DFT results

a Si dangling bond back-bonded to two C and one O near the SiO2/3C-SiC(001) interface (0.8 Å into the 3C-SiC from interface 1) was studied in TASK (remark: one site in one model; one charge is only metastable; the same calculation in HSE06 failed its lab check), where its transition level above valence band of 3C-SiC (0/-1) equals 2.45 eV.